Simulation summary

Compound & Space group & Theory & Average volume per atom [A^3/atom] \\
\hline
Ga₂Ru₃Zr₂ & C2/m & r²SCAN & 16.4 \\